Computed values

| compound | case | method | remark | result |
|---|---|---|---|---|
| reaction Si2H6* → 2 SiH3* on Co/Si-terminated CoSi(100) precovered with 1.9 (EtCp) per nm² | 1.56 nm² cell | rev-vdW-DF2 | not checked against measurements; it may split as it lands | reaction energy with each species adsorbed separately -0.35 eV |
| bare (10-10) surface of wurtzite ZnO | reaction WF5* → WF4* + F* (further dissociation; following WF6 → WF5* + F*; the grafted W is bonded to one O of the surface), 1.34 nm² cell | rev-vdW-DF2//r2SCAN+rVV10 | not checked against measurements; the initial surface has a lower form | reaction energy ΔE 0.13 eV; reaction energy for forming the product at the most favorable site found -1.16 eV |
| splitting of surface-bound PO into adsorbed oxygen and phosphorus atoms on Rh(100) | - | r2SCAN+rVV10//rev-vdW-DF2 | not checked against measurements | reaction energy with each species adsorbed separately -0.08 eV |
| elementary step CH2CHCHC* + * → CHCHCHC* + H* on Co(0001) | - | r2SCAN+rVV10//rev-vdW-DF2 | not checked against measurements | reaction energy with each species adsorbed separately -0.18 eV |
| H/4H-SiC(0001) at a coverage of one H on every surface Si site | etch step (*C)SiH3 → *CH + SiH2(g) (SiH2 leaving; once the site has reacted with 2 H2), 0.98 nm² cell | HSE06-D3(BJ)//r2SCAN+rVV10 | r2SCAN+rVV10 missed its lab check on desorption; may include the relief of strain in an etched pit; on the hexagonally stacked one of this polytype's two terraces | reaction energy ΔE with the products at infinite separation 1.62 eV |
| the reaction SiBr2* → SiBr* + Br* on Mo/Si-terminated tetragonal MoSi2(110) | - | RPBE//rev-vdW-DF2 | not checked against measurements | reaction energy with each species adsorbed separately -0.14 eV |
| the reaction CH3F* → CH3* + F* on Al-terminated D023-ZrAl3(110) | - | optB88-vdW//rev-vdW-DF2 | not checked against measurements | reaction energy with each species adsorbed separately -2.51 eV |
| InF3(01-12) | ligand transfer F* + BCl3 → Cl* + BFCl2, which hands Cl to a top In atom (originally bonded to 6 F; already with 2 Cl in place of as many F), 1.17 nm² cell | r2SCAN+rVV10 | not checked against measurements; a state may be metastable | reaction energy from the separated reactants to the separated products, in the surface's lowest form found -0.51 eV |
| decomposition of surface-bound SiCl2F2 to surface-bound SiClF2 and Cl on Si-terminated ZrSi2(021) (c < a < b) | - | optB88-vdW//rev-vdW-DF2 | not checked against measurements | reaction energy with each species adsorbed separately -1.46 eV |
| α-cristobalite SiO2(101) with a single-silanol density of 4.9 nm⁻² | reaction O-SiH2I* + O → O-SiHI* + OH (hydrogen abstraction by a radical; following O-H* + SiH2I2 → O-SiH2I* + HI; the grafted Si is bonded to one O of the surface), 1.63 nm² cell | HSE06-D3(BJ)//r2SCAN+rVV10 | not checked against measurements | reaction energy from separated reactants to separated products -0.67 eV |
| N2O* → NO* + N* on Ir(111) at an hfac precoverage of 1.9 nm⁻² | 1.61 nm² cell, hfac: hexafluoroacetylacetonate | r2SCAN+rVV10//rev-vdW-DF2 | not checked against measurements | reaction energy with each species adsorbed separately -1.22 eV |
| non-crystalline SiBCN with 8 atom % H (represented by Si28B24N54C8H10) | reaction B-N + HBr → B-Br + H-N of one molecule with one B-N bond, at one 1.44 Å bond picked as typical, with the attacked B bonded to 2 N and 1 C, and the leaving N to 1 H and 2 B at angles of 104° and 114° to the bond | r2SCAN on r2SCAN+rVV10 geometries | the same calculation in r2SCAN+rVV10 missed its lab check on reaction energies; the glass is a bond-switching model; this glass's gap and easiest reactions may be those of defects; the molecule splits at another bond first | E(product) − E(empty glass) − E(free molecule) -0.28 eV |
| reaction Pt(CH3)3(Cp)* → Pt(CH2)(CH3)2(Cp)* + H* on Pt(111) | - | r2SCAN+rVV10//rev-vdW-DF2 | this method puts whole depositions too far uphill; an adsorbate's ring lies on the surface, and has nearly left its metal | reaction energy with each species adsorbed separately -1.94 eV |
| organosilicate glass (SiCOH) with one methyl group to each Si (modelled as Si22C22O33H66) | reaction Si-O + H2S → Si-SH + H-O of one molecule with one Si-O bond, at one 1.64 Å bond picked for a low transition state, with the attacked Si bonded to 3 O and 1 C, and the leaving O to 2 Si at an angle of 127° to the bond | r2SCAN on r2SCAN+rVV10 geometries | the same calculation in r2SCAN+rVV10 missed its lab check on reaction energies; the glass is a bond-switching model | E(product) − E(empty glass) − E(free molecule) 0.79 eV |
| α-Al2O3(0001) bearing 15.3 bridging OH per nm² (hydroxylated) | reaction O-H* + O-Ta(OH)4* → (O)2Ta(OH)3* + H2O (condensation; following O-H* + TaCl5 → O-TaCl4* + HCl and then O-TaCl4* + H2O → O-TaCl3(OH)* + HCl and then O-TaCl3(OH)* + H2O → O-TaCl2(OH)2* + HCl and then O-TaCl2(OH)2* + H2O → O-TaCl(OH)3* + HCl and then O-TaCl(OH)3* + H2O → O-Ta(OH)4* + HCl; the grafted Ta is bonded to one O and two OH of the surface), 1.37 nm² cell | HSE06-D3(BJ)//r2SCAN+rVV10 | not checked against measurements | reaction energy ΔE with the products at infinite separation 0.68 eV; energy of reaction to the separated products at the best site found 0.36 eV; surface reaction energy before desorption of the gaseous product 0.42 eV; volatile by-product desorption energy 0.25 eV |
| CH3C(ads) → CH3(ads) + C(ads) on NiSi(010) with mixed Ni–Si termination, indexed with axes b < a < c | - | r2SCAN+rVV10//rev-vdW-DF2 | not checked against measurements | reaction energy with each species adsorbed separately -0.06 eV |
| reaction MoCp(CO)(NO)* → Mo(CO)(NO)* + (Cp)* on Mo(111) | - | optB88-vdW//rev-vdW-DF2 | this method puts whole depositions too far uphill | reaction energy with each species adsorbed separately -0.04 eV |
| CH2N(CH2)CH2* → CH2NCH2* + CH2* on the Al/Cu-terminated η2-CuAl(001) surface, indexed with b < c < a | - | rev-vdW-DF2 | not checked against measurements | reaction energy with each species adsorbed separately -0.52 eV |
| (110) surface of germanium with every outermost atom terminated by a single hydrogen atom | etch step (*Ge)(*GeH)2GeH + Br2(g) → (*Ge)(*GeH)GeHBr + *GeHBr (Br2 breaking the Ge-Ge chain bond), 1.36 nm² cell | rev-vdW-DF2//r2SCAN+rVV10 | not checked against measurements | E(product) − E(separated reactants) -1.01 eV; E(product) − E(separated reactants) at the best site found -1.37 eV |
| SiHI2* dissociation to SiI2* + H* over Si-precovered, Si-terminated Mo3Si(110) (11.8 adatoms/nm²) | 1.35 nm² cell | RPBE//rev-vdW-DF2 | not checked against measurements; the surface itself rearranges; an adsorbed state may be short-lived | reaction energy with each species adsorbed separately -0.19 eV |
| mono-H-terminated Si(111), one H per top-layer Si | etch step (*Si)2SiI2 + I(g) → (*Si)SiI3 + *Si• (I• breaking the Si-Si back bond; once the site has reacted with 1 HI), 1.15 nm² cell | HSE06-D3(BJ)//r2SCAN+rVV10 with a ωB97M-V cluster correction | not checked against measurements; the path was followed in a higher electronic state; without the halogen atom's spin-orbit coupling | E(product) − E(separated reactants) -0.24 eV |
| the reaction Al(acac)* → Al* + acac* on Al/Ru-terminated RuAl(110) | acac: acetylacetonate | optB88-vdW//rev-vdW-DF2 | this method puts whole depositions too far uphill | reaction energy with each species adsorbed separately 0.59 eV |
| surface reaction Si2H6* → SiH3SiH2* + H* on silicon-terminated CoSi2(111) precovered with 0.7 iPr-dad/nm² | 1.49 nm² cell, iPr-dad: 1,4-diisopropyl-1,4-diazabutadiene | r2SCAN+rVV10//rev-vdW-DF2 | not checked against measurements | reaction energy with each species adsorbed separately -1.39 eV |
| CH3NCH(ads) → CH3N(ads) + CH(ads) on mixed-terminated (Si/Ti) Ti5Si3(0001) | - | r2SCAN+rVV10//rev-vdW-DF2 | not checked against measurements; run without spin, with rev-vdW-DF2's change with spin added; the program warned about an electronic state | reaction energy with each species adsorbed separately -1.23 eV |